Calculated properties

3C-SiC (space group F$\bar{4}$3m, no. 216), tantalum-on-silicon substitution, net charge +1 per defect, number density 1 x 10^20/cm^3, scattering by free charge carriers excluded
functional: PBEsol (partly with r2SCAN force constants) + T-matrix and Boltzmann transport
remark: the same calculation in r2SCAN missed its lab check on dopants that give free carriers; the defect's scattering is probably a little low; from a small supercell, whose images affect the defect strongly
lattice thermal conductivity κ$_L$ at 300 K for a boundary mean free path of 20 nm: 29.3 W m-1 K-1
lattice thermal conductivity κ$_L$ at 300 K for a boundary mean free path of 100 nm: 61.6 W m-1 K-1
lattice thermal conductivity κ$_L$ at 300 K for a boundary mean free path of 1000 nm: 90.7 W m-1 K-1